Computed values

Calculations on monoclinic Nb2Ta9 [C2/m, No. 12] with DFT-r2SCAN yield a minimum nearest-neighbour distance of 2.828 angstrom.
With HSEsol, we obtain for La6RhCo2 [P-31m] a computed band gap of 0.00 eV.
With DFT-HSE06, we obtain for rhombohedral Al7AsP6 [R3m, No. 160] a computed largest gap near EF of 1.994 eV and a computed energy gap between occupied and unoccupied states of 1.994 eV.
With DFT-r2SCAN, we obtain for monoclinic AsAuCuK4P [Cm, No. 8] a ΔHf of -0.54 eV/atom.